First-principles data

According to r2SCAN-D4/SMD//B3LYP-D4 with no outer waters and a literature proton hydration energy, the aqueous half-reaction [Cu(C₅H₈NO₂)(H₂O)₄]⁺ + e⁻ → [Cu(C₅H₈NO₂)(H₂O)] + 3 H₂O (ligand, in any protonation state: L-prolinate) (remark: the same calculation in ωB97M-V/SMD missed its lab check; the method's mean absolute error on like measurements is 0.26 V) has a standard reduction potential vs SHE of -0.16 V.
According to G0W0@ωB97X-D3(BJ)//ωB97X-D3(BJ), gaseous Ru(NH2)2 (name: diamidoruthenium) (remark: not checked against measurements; a ground state's spin is unsure) has a binding energy of occupied level 7 (counted from the highest, with levels of like energy grouped) of 9.7 eV, a binding energy of occupied level 8 (counted from the highest, with levels of like energy grouped) of 10.1 eV, a binding energy of occupied level 9 (counted from the highest, with levels of like energy grouped) of 10.5 eV, a binding energy of occupied level 10 (counted from the highest, with levels of like energy grouped) of 12.9 eV, a binding energy of occupied level 11 (counted from the highest, with levels of like energy grouped) of 13.7 eV and a binding energy of occupied level 12 (counted from the highest, with levels of like energy grouped) of 14.1 eV.
At the r2SCAN+rVV10 level, Li-Si co-doped h-BN-like GaN (8.33% Li, 16.7% Si of cation sites), constrained to be planar (cell and ions relaxed to zero stress, single Ga₃₆Si₈Li₄N₄₈ SQS cell) shows an effective coordination number of N of 3.6 and a mean bond length of N of 1.912 Å.
At the HSE level, Te on P's site next to a vacancy of P in zinc-blende GaP in F-43m (in its lowest form at each charge) (remark: not checked against measurements) shows a lowest principal value of the elastic dipole (positive if it expands the crystal) (charge +2, Fermi level at the valence band top) of 0.3 eV, a middle principal value of the elastic dipole (positive if it expands the crystal) (charge +2, Fermi level at the valence band top) of 9.6 eV and a highest principal value of the elastic dipole (positive if it expands the crystal) (charge +2, Fermi level at the valence band top) of 10.3 eV.
At the binary-encounter-Bethe (BEB) theory on G0W0 levels//ωB97X-D3(BJ) level, gaseous WCl2Br (name: bromodichlorotungsten) (remark: not checked against measurements) shows a total electron-impact ionization cross section at 10 eV of 0.280 Å², a total electron-impact ionization cross section at 12 eV of 0.845 Å², a total electron-impact ionization cross section at 15 eV of 3.28 Å², a total electron-impact ionization cross section at 20 eV of 7.50 Å², a total electron-impact ionization cross section at 30 eV of 12.5 Å² and a total electron-impact ionization cross section at 50 eV of 16.0 Å².
According to PBEsol ΔSCF on r2SCAN+rVV10 geometries, a surface Zn atom (bonded to 4 O; 1.3 Å below the adsorbate-free surface's top heavy atom; one of 3 alike) beside reacted AlEt3 (split into C4H10Al (on O) and C2H5 (on Zn)) on hydroxylated w-ZnO(0001) with a bridging OH coverage of 5.6 nm⁻² (at a coverage of 0.92/nm²) (remark: its lab check passed, but had no case like this; the slab has an unscreened polarization field; the slab's own field lowers the top's lines by roughly 0.2 eV against the substrate's; its calibration, in a metal, may not carry over; other products may be lower) has a core-level Zn 2p3/2 binding energy (from the vacuum level of the adsorbate-free surface, calibrated to one measured line) of 1024.42 eV.
At the r²SCAN level, cubic SrTiO₃ (Pm-3m) with a 2.08% Cl fraction on the O sublattice (1.0×10²¹ cm⁻³) (neutral dopants arranged periodically, fixed undoped r2SCAN cell, without spin-orbit interaction) (remark: not checked against measurements; forms that distort the whole host were lower) shows a band velocity relative to the undoped band's (corrected for the array's band folding, at the Fermi surface) of 0.99, a spectral weight kept by the unfolded band (at the Fermi surface) of 95 %, a share of the band on Cl (at the Fermi surface) of 0.1 % and a share of the band on the replaced atom before doping (at the Fermi surface) of 0.0 %.
According to HSE06 ΔSCF on r2SCAN+rVV10 geometries, a surface Al atom (bonded to 3 N, and to 2 F of the adsorbate; 1.6 Å below the adsorbate-free surface's top heavy atom) beside reacted WF6 (turned into F6OW (with O from the slab, on Al)) on (10-10)-oriented AlN whose outermost Al atoms each carry one OH and whose outermost N atoms each carry one H (at a coverage of 1.08/nm²) (remark: its lab check passed, but had no case like this; the surface is metastable, as it has a lower form; other products may be lower) has a core-level Al 2p3/2 binding-energy shift (relative to the substrate's own line) of 1.00 eV.
According to LAK on r2SCAN geometries, an H atom (neighbours Zn at 1.70 Å (which has 3 O), In at 1.94 Å (6 O); nearest O at 2.61 and 2.73 Å) at an O vacancy holding one H (charge +1; as H on metal; the missing O was bonded to 2 In and 2 Zn; nearest metals In at 1.9 Å, Zn at 2.0 Å, Zn at 2.4 Å, In at 2.6 Å and Ga at 3.5 Å) in amorphous InGaZnO_x (In/Ga/Zn molar ratio 5/1/3) (remark: such values missed their lab check, which had only other elements; a learned potential made the glass) has a quadrupole coupling C_Q of ²H of 0.064 MHz and a field-gradient asymmetry η of 0.10.
According to LDA, non-polar orthorhombic (Pbcn) HfO2 with Ti on 6.25% of the cation sites (clamped to the polar phase's (001) plane at +1% biaxial strain, in its own lowest orientation, one quasi-random Hf30Ti2O64 cell) (remark: not checked against measurements) has an energy relative to the polar Pca21 film of 138.0 meV per formula unit.
According to HSE06 on r2SCAN geometries, α-Ga₂O₃ (R-3c) with a 2.08% Cl fraction on the O sublattice (1.3×10²¹ cm⁻³) (neutral dopants arranged periodically, fixed undoped r2SCAN cell, without spin-orbit interaction) (remark: not checked against measurements) has a Fermi level above the conduction band edge (undoped host with as many electrons in rigid bands) of 1.294 eV and a density of states at the Fermi level (undoped host with as many electrons in rigid bands) of 1.9e+21 per eV per cm³.
At the r2SCAN molecular dynamics level, a knocked-on sulfur atom in WS₂ (2H polytype, 3-fold W-coordinated, 150-atom supercell at 0 K, r2SCAN+rVV10 lattice constants, recoil along [-1 0.04 0.96 0.42], 4° from the nearest bond direction, impact parameter 0.2 Å to the W atom 2.4 Å ahead, single trajectory at a 17.2 eV recoil) shows a distance of the struck atom from its site (at 39.36 fs) of 0.92 Å, a distance of the struck atom from its site (at 58.39 fs) of 1.89 Å, a distance of the struck atom from its site (at 87.58 fs) of 2.74 Å, a distance of the struck atom from its site (at 135.36 fs) of 3.27 Å, a distance of the struck atom from its site (at 196.19 fs) of 4.58 Å and a distance of the struck atom from its site (at 297.05 fs) of 4.85 Å.